crystal & symmetry & system & functional & result \\
\hline
lutetium nickelate & Pnma & - & r²SCAN & mass per unit volume 9.18 g/cm^3; ΔE vs. competing phases -23 meV/atom; cohesive energy 6.00 eV per atom; DOS(E$_F$) 0.13 per eV per atom \\
HgBeSe2 & P3121 & - & r2SCAN+rVV10 & mass per unit volume 7.09 g/cm^3; ΔE vs. competing phases 132 meV/atom; cohesive energy 2.97 eV per atom \\
Sr$_3$Au$_2$O$_4$ & C2/m & - & r²SCAN & mass per unit volume 7.41 g/cm^3; ΔE vs. competing phases 72 meV/atom; cohesive energy 4.65 eV per atom \\
Fe2GaVO6 & R3 & - & r2SCAN+U & mass per unit volume 5.43 g/cm^3; ΔE vs. competing phases 23 meV/atom \\
Li$_8$Fe$_7$CoAs$_8$ & P$\bar{4}$m2 & - & r²SCAN & mass per unit volume 4.90 g/cm^3; ΔE vs. competing phases 9 meV/atom; cohesive energy 3.53 eV per atom; DOS(E$_F$) 0.04 per eV per atom \\
Y$_2$BiSe & P6$_3$/mmc & - & r²SCAN & mass per unit volume 6.85 g/cm^3; cohesive energy 4.74 eV per atom; DOS(E$_F$) 0.469 per eV per atom \\
LaNiInRuO6 & R3 & - & r2SCAN+U & mass per unit volume 7.07 g/cm^3; ΔE vs. competing phases 83 meV/atom \\
RhNb2O7 & P1 & - & r2SCAN+rVV10 & mass per unit volume 4.94 g/cm^3; ΔE vs. competing phases 130 meV/atom; cohesive energy 6.15 eV per atom \\
Y2Zn2O5 & Pnma & - & r²SCAN & mass per unit volume 5.14 g/cm^3; ΔE vs. competing phases 84 meV/atom; cohesive energy 5.62 eV per atom \\
C$_6$N$_4$Se$_2$Cl$_2$ & P4$_2$/m & - & r2SCAN+D4 & mass per unit volume 2.40 g/cm^3; ΔE vs. competing phases 403 meV/atom \\
Ti$_6$Ge & R$\bar{3}$m & - & r²SCAN & mass per unit volume 5.00 g/cm^3; ΔE vs. competing phases 231 meV/atom; cohesive energy 4.63 eV per atom; DOS(E$_F$) 0.88 per eV per atom \\
Ti$_3$PtP$_2$ & P$\bar{4}$m2 & - & r2SCAN+rVV10 & mass per unit volume 7.57 g/cm^3; ΔE vs. competing phases 173 meV/atom; cohesive energy 5.72 eV per atom; DOS(E$_F$) 0.65 per eV per atom \\
Mn$_4$NbW & F$\bar{4}$3m, no. 216 & - & r²SCAN & mass per unit volume 9.77 g/cm^3; ΔE vs. competing phases 104 meV/atom; cohesive energy 4.47 eV per atom; DOS(E$_F$) 1.18 per eV per atom \\
Mg$_2$InC & P2$_1$/m & - & r²SCAN & mass per unit volume 3.61 g/cm^3; ΔE vs. competing phases 53 meV/atom; cohesive energy 3.40 eV per atom; DOS(E$_F$) 0.31 per eV per atom \\
Y$_6$Co$_3$Ni & Cm & - & r²SCAN & mass per unit volume 5.55 g/cm^3; ΔE vs. competing phases 57 meV/atom; cohesive energy 4.45 eV per atom; DOS(E$_F$) 0.60 per eV per atom \\
Tl3In2O5(OH)5 & Pm & - & r2SCAN+rVV10 & mass per unit volume 7.86 g/cm^3; ΔE vs. competing phases 12 meV/atom; cohesive energy 3.83 eV per atom \\
MgPNS$_2$ & I4$_1$/a & - & r2SCAN+rVV10 & mass per unit volume 2.33 g/cm^3; ΔE vs. competing phases 71 meV/atom; cohesive energy 4.17 eV per atom \\
V8Rh & I4/mmm & - & r²SCAN & mass per unit volume 7.13 g/cm^3; ΔE vs. competing phases 2 meV/atom; cohesive energy 4.95 eV per atom; DOS(E$_F$) 1.14 per eV per atom \\
Mg$_2$CoSe$_3$ & Pmm2 & - & r2SCAN+rVV10 & mass per unit volume 4.66 g/cm^3; ΔE vs. competing phases 37 meV/atom; cohesive energy 3.83 eV per atom; DOS(E$_F$) 0.05 per eV per atom \\
CaBi$_2$ZrS$_6$ & P2/c & - & r²SCAN & mass per unit volume 4.62 g/cm^3; cohesive energy 4.22 eV per atom \\
AgCo2InTe6 & R-3m & - & r2SCAN+rVV10 & mass per unit volume 7.51 g/cm^3; ΔE vs. competing phases 144 meV/atom; cohesive energy 3.18 eV per atom; DOS(E$_F$) 0.38 per eV per atom \\
La$_3$Sc$_7$Ge$_8$ & P$\bar{1}$ & spin-unpolarized & r²SCAN & mass per unit volume 5.47 g/cm^3; cohesive energy 4.90 eV per atom; DOS(E$_F$) 0.535 per eV per atom \\
La$_3$ZrS$_5$ & Amm2 & spin-unpolarized & r2SCAN+rVV10 & mass per unit volume 5.21 g/cm^3; cohesive energy 6.12 eV per atom; DOS(E$_F$) 0.334 per eV per atom \\
Pb$_5$Ti$_6$GeO$_{18}$ & P4mm & - & r2SCAN+rVV10 & mass per unit volume 7.29 g/cm^3; cohesive energy 5.91 eV per atom \\
Ti$_2$Ru$_5$B$_4$ & Pbam & spin-unpolarized & r²SCAN & mass per unit volume 8.76 g/cm^3; cohesive energy 6.57 eV per atom; DOS(E$_F$) 0.309 per eV per atom \\
CaC2As2 & P-1 & - & r²SCAN & mass per unit volume 3.90 g/cm^3; ΔE vs. competing phases 52 meV/atom; cohesive energy 5.09 eV per atom; DOS(E$_F$) 0.11 per eV per atom \\
Mn$_2$Sn$_2$O$_5$ & Cmcm & - & r2SCAN+U+rVV10 & mass per unit volume 5.83 g/cm^3; ΔE vs. competing phases 60 meV/atom \\
ZrW$_2$N$_4$ & P$\bar{3}$1m & - & r2SCAN+rVV10 & mass per unit volume 10.79 g/cm^3; cohesive energy 7.08 eV per atom; DOS(E$_F$) 0.054 per eV per atom \\
ZnPdScF7 & C2221 & - & r²SCAN & mass per unit volume 4.47 g/cm^3; ΔE vs. competing phases 36 meV/atom; cohesive energy 4.44 eV per atom \\
Lu$_3$Fe$_2$AlSi$_2$ & Cmcm & - & r²SCAN & mass per unit volume 8.20 g/cm^3; cohesive energy 4.89 eV per atom; DOS(E$_F$) 0.603 per eV per atom \\
Co$_3$Ga$_2$ & I4/mmm & - & r²SCAN & mass per unit volume 9.00 g/cm^3; ΔE vs. competing phases 40 meV/atom; cohesive energy 4.08 eV per atom; DOS(E$_F$) 0.59 per eV per atom \\
SrNbVO$_6$ & P2$_1$/c & - & r2SCAN+rVV10 & mass per unit volume 4.43 g/cm^3; ΔE vs. competing phases 2 meV/atom; cohesive energy 6.44 eV per atom \\